Calculations on Fe5Mn2V [I4/mmm, #139] with r²SCAN yield an average Bader volume of V of 10.2 Å³, an average Bader volume of Mn of 12.3 Å³ and an average Bader volume of Fe of 12.8 Å³.